Computed values

CoPtBe2 (space group Fm-3m) by r²SCAN => net magnetic moment μ 0.0 μB per atom
Ba4Pd (space group P2/m) by r²SCAN (remark: the magnetic order is undecided) => net magnetic moment μ 0.1 μB per atom